Simulation summary

Au4Pd6YCa (space group Immm, #71)
functional: hybrid DFT (HSE06)
remark: doubtful: the cell and its end members may not have kept one structure
enthalpy of mixing ΔH_mix from the P6/mmm end members CaPd3Au2 and YPd3Au2: -3.122 meV/atom